Calculated properties

rev-vdW-DF2 predicts that HfZrTaNbSn2 (space group Aem2) (remark: doubtful: it includes the strain energy of another functional's geometry) has an enthalpy of formation of -0.33 eV/atom.
LAK gives Pb2SeTe (space group Cm) (remark: doubtful: it includes the strain energy of another functional's geometry) an enthalpy of formation of -0.52 eV/atom.
vdW-DF-cx gives Sr2Mg2SiGe (space group Ima2) (remark: doubtful: it includes the strain energy of another functional's geometry) an enthalpy of formation of -0.53 eV/atom.
PET-OMat-S (machine-learned potential) gives CaMgSb (space group I4/mmm) an enthalpy of formation of -0.72 eV/atom.
r2SCAN meta-GGA predicts that Al4PAs3 (space group Amm2) has an enthalpy of formation of -0.66 eV/atom.
PET-MAD-S 1.6 (machine-learned potential) predicts that MgTi2B6 (space group P6/mmm) has an enthalpy of formation of -0.78 eV/atom.
HSE06 hybrid DFT predicts that BaAu2SiS3Se (space group P1) (P1 order with 40% unlike pairs) has an enthalpy of formation of -0.93 eV/atom.
r2SCAN meta-GGA predicts that CoNi5Ir (space group I4mm) has an enthalpy of formation of 0.05 eV/atom.
r2SCAN meta-GGA gives Cd5OTe4 (space group I-4m2) an enthalpy of formation of -0.60 eV/atom.
DFT (PBEsol) gives MgCdIn4Se8 (space group R3m) an enthalpy of formation of -0.59 eV/atom.
HSE06 hybrid DFT predicts that UNi5Al2 (space group I4/mmm) (remark: doubtful: it includes the strain energy of another functional's geometry) has an enthalpy of formation of -0.50 eV/atom.
MACE-MPA-0 (machine-learned potential) predicts that MnCu2Sn (space group I4/mmm) (remark: not the ground state) has an enthalpy of formation of 0.05 eV/atom.
r2SCAN meta-GGA gives Fe3Co5Pd2 (space group P3m1) an enthalpy of formation of 0.09 eV/atom.
r2SCAN meta-GGA predicts that Mg2CdSn3O6 (space group Cm) (remark: doubtful: it includes the strain energy of another functional's geometry) has an enthalpy of formation of -1.78 eV/atom.
r2SCAN meta-GGA predicts that La2Cu6Al (space group P-3m1) has an enthalpy of formation of -0.16 eV/atom.
MACE-MPA-0 (machine-learned potential) gives Cu4AuIn (space group C2/m) an enthalpy of formation of -0.02 eV/atom.
optPBE-vdW predicts that CrBrI2 (space group Amm2) (remark: not the ground state) has an enthalpy of formation of -0.85 eV/atom.
HSE06 hybrid DFT predicts that AuSnSb (space group P4_222) (remark: doubtful: it includes the strain energy of another functional's geometry) has an enthalpy of formation of 0.02 eV/atom.
MACE-MPA-0 (machine-learned potential) predicts that Rh2GaAs (space group Pmc2_1) has an enthalpy of formation of -0.54 eV/atom.
r2SCAN meta-GGA gives ScTaFeGe2 (space group C2/m) an enthalpy of formation of -0.38 eV/atom.
rev-vdW-DF2 gives Sc2In2SeS5 (space group Cm) an enthalpy of formation of -1.29 eV/atom.
PET-OMat-S (machine-learned potential) gives Ta2CrRu (space group P4/mmm) an enthalpy of formation of -0.29 eV/atom.
r2SCAN meta-GGA gives NbSn2Se2Te4 (space group P3m1) (remark: doubtful: it includes the strain energy of another functional's geometry) an enthalpy of formation of -0.19 eV/atom.
SCAN gives CsRb2MnO4 (space group I-42m) (remark: doubtful: it includes the strain energy of another functional's geometry) an enthalpy of formation of -1.89 eV/atom.
TM predicts that SrMgPd2Hg (space group I-4m2) has an enthalpy of formation of -0.43 eV/atom.
r2SCAN meta-GGA gives Ag2CdGeTe4 (space group I-42m) an enthalpy of formation of -0.21 eV/atom.
PET-OMat-S (machine-learned potential) gives GaIn4AsP4 (space group R3m) an enthalpy of formation of -0.25 eV/atom.
WC gives Ag3GaTe4 (space group I-42m) (remark: doubtful: it includes the strain energy of another functional's geometry) an enthalpy of formation of -0.05 eV/atom.
rev-vdW-DF2 predicts that Al3TeSe2 (space group C2/m) has an enthalpy of formation of -0.59 eV/atom.
DFT (PBEsol) gives SrSnF6 (space group R-3m) an enthalpy of formation of -3.04 eV/atom.
rev-vdW-DF2 predicts that W3SSe5 (space group Cm) has an enthalpy of formation of -0.62 eV/atom.
PET-MAD-S 1.6 (machine-learned potential) predicts that V3NbAl2N2 (space group P3m1) has an enthalpy of formation of -0.83 eV/atom.